Computed values

optB88-vdW//rev-vdW-DF2 predicts that bond scission in Mo(HCl)NCl* to give MoNCl* and HCl* on a β-Mo2N(001) slab terminated by Mo and N atoms (remark: the same calculation in rev-vdW-DF2 missed its lab check) has an activation barrier from the adsorbed reactant of 0.35 eV.
PBEsol ΔSCF on r2SCAN geometries gives Be on Ga's site in beta-Ga2O3 (C2/m) (charge -1, on the Ga site with 4 O at 1.84 to 1.87 Å, atom: O with 1 Be at 1.68 Å and 2 Ga at 1.92 Å, 1.7 Å from the defect) (remark: such values missed their lab check) a core-level O 1s binding-energy shift (relative to the same site in the perfect crystal) of -0.91 eV and a core-level O 1s binding-energy shift (relative to the mean over O's sites in the perfect crystal) of -1.13 eV.